Computed values

- amorphous Sb44Ge17S39: r²SCAN with HSE06's shift (remark: a learned potential made the glass; this method failed a lab check: Tauc gap, between like materials) calculated optical gap E_opt from Tauc extrapolation 0.674 eV
- glassy Ga₁₀Ge₁₈Sb₁₅Te₅₇: r²SCAN with HSE06's shift (remark: a learned potential made the glass; this method failed a lab check: Tauc gap, between like materials) calculated optical gap E_opt from Tauc extrapolation 0.722 eV
- amorphous Ge11As6Se74S9: r²SCAN with HSE06's shift (remark: a learned potential made the glass; this method failed a lab check: Tauc gap, between like materials) calculated optical gap E_opt from Tauc extrapolation 1.69 eV
- glassy 61HfO₂·39SiO₂: r²SCAN with HSE06's shift (remark: a learned potential made the glass) calculated optical gap E_opt from Tauc extrapolation 5.91 eV, n (λ = 633 nm) 1.873